Simulation summary

| Compound | Symmetry | Case | Functional | Remark | Result | measured |
|---|---|---|---|---|---|---|
| BeMg3Te3S | #8 | - | r2SCAN | - | reciprocal of the direction-averaged inverse hole effective mass 0.498 m₀ | - |
| Pb2Zn2S3Se | #156 | - | ωB97X | - | calculated band gap 5.55 eV | - |
| SrLuO4 | Cm | - | MACE-MPA-0 (machine-learned potential) | - | bulk modulus B 71 GPa | - |
| V10CuAg | #12 | - | PET-MAD-S 1.6 (machine-learned potential) | - | θD from the mean sound velocity 378.9 K | - |
| ZrAs2O6F2 | #164 | lattice fixed to that of ZrP2O6F2 | M06 | - | calculated band gap 7.07 eV | - |
| magnesium orthovanadate | #64 | under biaxial strain of +1.5% in the (100) plane, other dimensions fixed | PBEsol | - | calculated min. direct gap 3.318 eV | unstrained Mg3V2O8 (Cmce): optical gap 3.85 eV (fundamental absorption boundary, optical absorption) |
| ScAlN2 | #141 | (001)-plane biaxial strain: +0.75% | GLLB-SC | - | calculated band gap 2.61 eV | - |
| TiTa2W | P4/mmm | on the lattice of TiTa2Cr | MS1 | - | mean density of states in a window of roughly ±0.2 eV centred on EF 1.244 states/eV per atom; ⟨vF⟩ 4.265 10⁵ m/s | - |
| Zn4InGaO7 | #194 | (11-20)-plane biaxial strain: -1.2% | r2SCAN+D3(BJ) | - | orientationally averaged electronic relative permittivity εr,∞ 4.130; n∞ (orientational average) 2.032 | - |
| NiFe5 | #10 | - | PET-OMat-S (machine-learned potential) | - | heat of formation 0.08 eV/atom | - |
| MgLu3O | #221 | (111)-plane biaxial strain: +3% | HSE06 | - | calculated band gap 0.00 eV | - |
| LaCuZnGa2 | #119 | - | LAK | doubtful: it includes the strain energy of another functional's geometry | heat of formation -0.53 eV/atom | - |
| Bi2S3 | C2/m | - | HSE06 | - | calculated band gap 1.28 eV | Bi2S3 (Pnma): band gap 1.3 eV (298 K) |
| Sn2Si8GeC | #8 | - | r2SCAN | - | atomic volume 20.6 Å³ per atom | - |
| NaInTiF6 | #149 | - | r2SCAN | - | reciprocal of the direction-averaged inverse hole effective mass 1.615 m₀ | - |
| Pd2Cl3F5 | #8 | - | PBEsol+DMFT | - | calculated band gap 0.66 eV | - |
| Al4PAs3 | #115 | (001)-plane biaxial strain: +2% | r2SCAN | - | total energy per atom referenced to zero strain 6.653 meV/atom; mean in-plane stress σ∥ (positive = tensile) 2.352 GPa | - |
| alpha-SnS | Pnma | -3.6% biaxial strain in the (010) plane | r2SCAN | - | total energy per atom referenced to zero strain 9.265 meV/atom; mean in-plane stress σ∥ (positive = tensile) -1.790 GPa | - |
| ScPt2Al3 | #191 | - | PET-OMAD-S (machine-learned potential) | - | lowest optical phonon frequency at Γ (imaginary shown as negative) -111.8 1/cm | - |
| NaLaLiInCl6 | R3 | - | HSE06 | doubtful: the cell and its end members may not have kept one structure | mixing energy relative to NaLaIn2Cl6 and NaLaLi2Cl6 in the R3 structure 28.53 meV/atom | - |
| Cs2BaSrF6 | #225 | - | PBEsol | - | CBM effective mass 0.47 m₀ | - |
| Cs2TaNbO6 | #38 | - | HSE06 | - | calculated band gap 4.58 eV | - |
| Ti3Se2 | #139 | - | BEEF-vdW | - | heat of formation -0.90 eV/atom | - |
| zinc-blende ZnSe | F-43m | +1.5% uniaxial strain along [001] | HSE06 | - | calculated band gap 2.38 eV | unstrained ZnSe (F-43m): band gap 2.8 eV (bulk) |